Computed values

When ordered CsAl0.5Ga0.5S2 (C2) (-2.4% isotropic strain within the (001) plane) is calculated with DFT-PBEsol, the calculated smallest direct gap is 3.250 eV.

When Sn3CO8 (C2) is calculated with HSE03, the calculated smallest direct gap is 3.273 eV.

We ran HSEsol on Ca3NBi (Pm-3m) (with the lattice vectors of Sr3NBi) and found that its calculated smallest direct gap is 0.634 eV.

When a 2D sheet of GeSSe (uniaxially strained in-plane by -2.4%, normal to a shortest lattice vector) is calculated with DFT-HSE06, the calculated smallest direct gap is 1.363 eV.

When MgAl2ZrO6 (P4/mmm) is calculated with DFT-PBE, the calculated smallest direct gap is 2.695 eV.

When Sc4In3N7 (R-3m) (R-3m ordered phase, 43% dissimilar pairs) is calculated with DFT-PBE, the calculated smallest direct gap is 1.914 eV.

When ordered SnS0.6Se1.4 (P3m1) (-1.5% isotropic strain within the (0001) plane) is calculated with r2SCAN+rVV10, the calculated smallest direct gap is 1.249 eV.

We ran HSE06@PBE on ordered Sn0.25Ge0.75O2 (P2) and found that its calculated smallest direct gap is 3.373 eV.

We ran GW (G₀W₀@PBE) on B2AlP2As (P3m1) (-1.2% uniaxial strain parallel to [0001]) and found that its calculated smallest direct gap is 2.288 eV.

We ran PBE0@PBE on PHF2 (P212121) (+2% isotropic strain within the (001) plane) and found that its calculated smallest direct gap is 5.147 eV.

We ran HSE06@PBE on andalusite (Al2SiO5) (-2.25% isotropic strain within the (001) plane) and found that its calculated smallest direct gap is 6.731 eV. In the lab, unstrained Al2SiO5 (andalusite, Pnnm) shows a band gap of 9.2 eV (300 K, normal-incidence specular reflectance).

When SnSi2 (Imm2) is calculated with rev-vdW-DF2, the calculated smallest direct gap is 0.755 eV.